Calculated properties

When Ca<sub>2</sub>GaAl<sub>7</sub> in P4mm is calculated with DFT-r2SCAN, the modulus of elasticity in shear is 29.7 GPa, the elastic modulus is 76.8 GPa, the lateral contraction ratio ν is 0.29, the density ρ is 2.72 g/cm^3, the modulus of hydrostatic compression is 60.9 GPa and the Ranganathan–Ostoja-Starzewski anisotropy index is 0.35.
We ran DFT-r2SCAN on YVO<sub>4</sub> (yttrium orthovanadate) in Cmcm and found that its modulus of elasticity in shear is 36.2 GPa, its elastic modulus is 93.0 GPa, its lateral contraction ratio ν is 0.28, its density ρ is 3.78 g/cm^3, its modulus of hydrostatic compression is 63.5 GPa and its Ranganathan–Ostoja-Starzewski anisotropy index is 1.3. In experiments on YVO4 (I41/amd), the Young's modulus is 133 GPa, the Poisson's ratio is 0.33 (single crystal, Nd-doped), the density is 4.22 g/cm³ (298 K) and the bulk modulus is 138 GPa.
We ran DFT-r2SCAN on Zr<sub>2</sub>Rh<sub>3</sub>Si in R-3m and found that its modulus of elasticity in shear is 88.4 GPa, its elastic modulus is 232 GPa, its lateral contraction ratio ν is 0.31, its density ρ is 9.05 g/cm^3, its modulus of hydrostatic compression is 205 GPa and its Ranganathan–Ostoja-Starzewski anisotropy index is 0.71.
When RhTe (rhodium monotelluride) in P2<sub>1</sub>/c is calculated with DFT-r2SCAN, the modulus of elasticity in shear is 52.7 GPa, the elastic modulus is 136 GPa, the lateral contraction ratio ν is 0.29, the density ρ is 9.37 g/cm^3, the modulus of hydrostatic compression is 107 GPa and the Ranganathan–Ostoja-Starzewski anisotropy index is 0.48.